At the r2SCAN+U level, ZnMnAs<sub>2</sub>O<sub>7</sub> [P2<sub>1</sub>/c, #14] shows a bulk modulus B of 118 GPa.
According to r2SCAN, interstitial He in Al2TiO5 [P-1] has a He binding energy (one added atom) of -1.81 eV, a relaxation volume of one He interstitial of 3.1 Å³ and a net spin moment change of the simulation cell after inserting one helium atom of 0.00 μ_B.